Crystal; Case; Method; Remark; Result
MoCp adsorbed on Mo(111); -; rev-vdW-DF2; this method missed its lab check; formation energy relative to Mo(s), CH4(g) and H2(g) 3.32 eV
F on O's site in amorphous InGaZnO4 (cooled at 270 K/ps); at an O site originally bonded to Ga at 1.89 Å, Zn at 2.04 Å, Zn at 2.04 Å, Zn at 2.10 Å, Fermi level at the conduction band minimum, against ½F2 and ½O2; DFT (r2SCAN); "a learned potential made the glass; not checked against measurements; one site in one model; may include the glass's own relaxation; in a larger cell the conduction band may take its electrons; includes a lasting rearrangement of the glass"; defect formation energy, q = -1 0.46 eV
SiFI2* on TiSi2(131) (C54 phase, Si/Ti termination, cell with a < b < c); -; r2SCAN+rVV10//rev-vdW-DF2; the same calculation in rev-vdW-DF2 missed its lab check; reaction energy of formation from gaseous HF, SiH4, HI and H2 -5.19 eV
Ru(acac)(CO)(ads) on Ru(0001); acac: acetylacetonate; RPBE//rev-vdW-DF2; the same calculation in rev-vdW-DF2 missed its lab check; energy of formation from Ru(s), CH4(g), H2O(g) and H2(g) 7.87 eV